Simulation summary

Crystal, Space group, Functional, Remark, Formation energy [eV per atom]
ReFePt₂, Pmmm, DFT-PBE, not the ground state, -0.1
MgRuP₂, R3m, PET-OMat-S (machine-learned potential), -, -0.1
Sn₃Si₂C₃, P3m1, DFT-r2SCAN, doubtful: it includes the strain energy of another functional's geometry, 0.6
ordered Pd₂Ge₀.₇₅Si₀.₂₅, P6̄m2, DFT-r2SCAN, -, -0.4
In₄GaAlP₆, Cm, PET-MAD-S 1.6 (machine-learned potential), -, -0.4
RhPt2Pd2Au3, P2/m, DFT-PBE, -, 0.0
Cr₆AlSiC₄, P6̄m2, PET-OMat-S (machine-learned potential), -, -0.1
Mg4SSe3, R3m, revTPSS, -, -1.4
Al₇P₃As₂Sb₂, R3m, DFT-PBEsol, -, -0.3
Sn₃N₄, P31c, PW91, doubtful: it includes the strain energy of another functional's geometry, 0.3
Pb₆SSe₂Te₃, C2, DFT-PBE, -, -0.5
SrAlSiH, P3m1, SCAN, -, -0.5
LiPt₆Mg, P4/mmm, DFT-PBE, doubtful: it includes the strain energy of another functional's geometry, -0.4
ordered Ga₀.₅Sc₀.₅N, R3m, PET-OMat-S (machine-learned potential), -, -1.0
CdBe₄Se₅, I4̄m2, SevenNet-0+D3(BJ) (machine-learned potential), -, -0.7
ZnSnSeTe, P6̄m2, rev-vdW-DF2, -, -0.2